Computed values

| crystal | symmetry | method | result |
|---|---|---|---|
| LaNiAl3 | I-4m2 | DFT (PBEsol) | lowest optical phonon at the zone centre (negative if imaginary) 49.21 cm⁻¹ |
| RbNa2As | Fm-3m, cubic | DFT (PBEsol) | electron effective mass 0.06 m_e |